{"compound": "the aqueous reaction H2O2 + GeH(GeH3)(SiH3)2 → H2O + GeH(GeH3)(SiH3)(OSiH3)", "system": "undissociated molecules at 1 mol/L in pure water, no explicit solvent", "method": "PBE0-D3(BJ)/SMD//B3LYP-D4", "remark": "checked against only a few measurements", "reaction free energy at 25 °C [kJ/mol]": -391.3}
{"compound": "orthorhombic palladium monosilicide", "method": "TASK", "remark": "not checked against measurements", "ρλ along the a axis at constant λ [×10⁻¹⁶ Ω m²]": 10.6, "(ρ₀λ)_b, constant mean free path [×10⁻¹⁶ Ω m²]": 15.2, "ρ₀λ product along c (constant mean free path approximation) [×10⁻¹⁶ Ω m²]": 16.4, "directionally averaged resistivity–mean free path product, constant-λ approximation [×10⁻¹⁶ Ω m²]": 13.6}
{"compound": "AlCp adsorbed on Al/Rh-terminated RhAl(110)", "method": "r2SCAN+rVV10//rev-vdW-DF2", "remark": "the same calculation in rev-vdW-DF2 missed its lab check", "formation energy (against AlCp(g)) [eV]": -3.60, "energy of formation from Al(s), CH4(g) and H2(g) [eV]": 4.15}
{"compound": "silicon", "system": "interstitial Ta atom (Ta_i)", "method": "r2SCAN with HSE06 band edges", "remark": "a lower state may be missing; a charge may not be stable; such peaks were too low in GaN", "vertical emission energy for radiative electron capture by the +1 state [eV]": 0.48}
{"compound": "a-Ga-Zn-O (cation ratio Ga:Zn = 1:1)", "system": "Zn atom (with a share of the trapped electrons; neighbours O at 2.00, 2.09 and 2.10 Å; nearest metal Zn at 2.50 Å; 4.71 Å from the defect) at interstitial H (charge -1; as a hydroxyl; nearest metals Ga at 2.3 Å, Zn at 2.5 Å, Zn at 2.8 Å, Zn at 2.9 Å and Zn at 3.0 Å)", "method": "r2SCAN ΔSCF", "remark": "not checked against measurements; a learned potential made the glass; metals trap two of the electrons, and in HSE06 such forms are almost never as stable as charge +1; includes a lasting rearrangement of the glass; without the cell's charged background, about 0.2 eV higher per unit of positive charge", "Zn 2p core-level binding energy shift relative to the Zn average in the defect-free film [eV]": 0.09}
{"compound": "fluorinated silicate glass (SiOF) containing 7 at.% F (Si36F8O68 cell)", "system": "reaction Si-O + H2O → Si-OH + H-O of one molecule with one Si-O bond, at one 1.63 Å bond picked for a low transition state and for a low product, with the attacked Si bonded to 4 O, and the leaving O to 2 Si at an angle of 123° to the bond, with the molecule beside it, before it reacts", "method": "r2SCAN+rVV10", "remark": "the glass is a bond-switching model", "partial charge of the attacked silicon from Bader analysis [e]": 3.26, "Bader charge q(O) of the leaving atom [e]": -1.63, "net Bader charge on the reacting molecule's O [e]": -1.30, "Bader charge on the transferred H atom [e]": 0.65}
{"compound": "hydroxylated monoclinic HfO2(-111), with 2.3 terminal OH and 2.3 bridging OH per nm²", "system": "Hf atom (in Cl3Hf; bonded to 3 Cl, and to 3 O of the surface) of reacted HfCl4 (split into Cl3Hf (on Hf and O) and Cl (on Hf)), coverage 0.76 per nm²", "method": "HSE06 ΔSCF on r2SCAN+rVV10 geometries", "remark": "not checked against measurements; other products may be lower; less sure for a transition metal in a compound", "Hf 4f7/2 CLS relative to Hf coordinated to 4 Cl in an isolated HfCl4 molecule [eV]": -2.35}
{"compound": "bare ruthenium(0001)", "system": "HfCl4 adsorbed on a full inhibitor layer of trichloro(propyl)silane (bound by Si(nPr)Cl3 → SiC3H7Cl* + 2 Cl*; 1.3 per nm²), less one molecule per cell,, 1.57 nm² cell", "method": "r2SCAN+rVV10", "remark": "not checked against measurements", "molecular ΔE_ads (negative for binding) [eV]": -3.00}
{"compound": "TiC(100) surface without adsorbates", "system": "recoil ejection of C from the surface, kick along the outward normal to the C atom, which has 5 C-Ti bonds to the surface and is outermost, 0.75 nm² cell at 0 K", "method": "r2SCAN+rVV10 on r2SCAN geometries", "remark": "not checked against measurements", "rigid dissociation energy for loss of neutral C (no atoms relaxed) [eV]": 9.14}
{"compound": "hydroxylated α-cristobalite SiO2(101) (4.9 OH/nm², single silanols)", "system": "etch step (*O)3Ti(OH) + HF(g) + H2O(g) → (*O)3TiF + H2O(g) + H2O(g) (HF replacing OH, with H2O as the proton's relay; Ti in place of the reacting Si atom), 1.63 nm² cell", "method": "HSE06-D3(BJ)//r2SCAN+rVV10 with a ωB97M-V cluster correction", "remark": "r2SCAN+rVV10 missed its lab check on barriers; a barrierless path may exist; a higher saddle may lie on the way; the saddle covers only a later part of the step; the saddle covers only part of the step", "reverse barrier from the adsorbed products [eV]": 0.17}
{"compound": "ZrO2(-111) (monoclinic, hydroxylated, bridging OH at 4.5 nm⁻²)", "system": "surface O atom (bonded to H and 3 Zr; 1.0 Å below the adsorbate-free surface's top heavy atom) beside reacted NF3 (split into NO (with O from the slab, with no bond to the surface) and 3 × F (on Zr)), coverage 0.75 per nm²", "method": "r2SCAN ΔSCF on r2SCAN+rVV10 geometries", "remark": "its lab check passed, but had no case like this; other products may be lower", "EB(O 1s) (adsorbate-free surface E_vac = 0, calibrated to one experimental line) [eV]": 536.35, "O 1s relative binding energy (substrate line set to zero) [eV]": 1.69, "O 1s initial-state shift vs. the substrate line [eV]": 0.69, "final-state contribution to the O 1s core-level shift relative to the substrate peak [eV]": 1.00}
{"compound": "Mo(110) with one threefold-site O atom per two top-layer Mo atoms (2×1 periodicity)", "system": "surface Mo atom (bonded to 2 O, H and 10 Mo; 1.1 Å below the adsorbate-free surface's top heavy atom) beside reacted SiHMe3 (split into C3H9Si (on O) and H (on Mo)), coverage 0.89 per nm²", "method": "RPBE ΔSCF on r2SCAN+rVV10 geometries", "remark": "its lab check passed, but had no case like this; other products may be lower", "Mo 3d5/2 BE (vs. EF, one-point calibration to experiment) [eV]": 228.25, "Mo 3d5/2 relative binding energy (substrate line set to zero) [eV]": 0.36}